First-principles data

crystal & space group & system & theory & remark & result \\
\hline
reaction Ir(C2H4)2(acac)* + O* → Ir(CH3C(O)CC(CH3)O)(C2H4)2* + OH* on Ir(111) & - & acac: acetylacetonate & optB88-vdW//rev-vdW-DF2 & this method puts whole depositions too far uphill & energy change of the surface reaction, each species adsorbed on its own -0.08 eV \\
alpha-quartz SiO2 & P3221 & As on Si's site next to P on Si's site, charge -1, spin 1/2, about C1 symmetry, nucleus: As with 3 O at 1.82 to 2.07 Å, part of the defect and with the most spin & DFT-HSE06 & this charge is never the stable one & ⁷⁵As nuclear quadrupole coupling constant -257 MHz; nuclear quadrupole coupling asymmetry η 0.34; Voronoi spin population of the atom 0.686 electrons; s-projected spin magnetization within the atom's PAW sphere 0.005 electrons; atomic p spin population ρ$_{p}$ (PAW sphere) 0.399 electrons; d-projected spin magnetization within the atom's PAW sphere 0.007 electrons \\